Pb2InI5 in P3m1
functional: HSE06 with spin-orbit coupling
proportion of spin along one axis at the top of the valence band (HSE06 functional): 50 %
spin splitting at the top of the valence band with the HSE06 hybrid functional: 84 meV
VBM Rashba splitting coefficient calculated with HSE06: 0.52 eV Å
HSE06 overall share of valence-band-edge spins along a single axis: 50 %
valley splitting energy at the top of the valence band with the HSE06 hybrid functional: 0.000 meV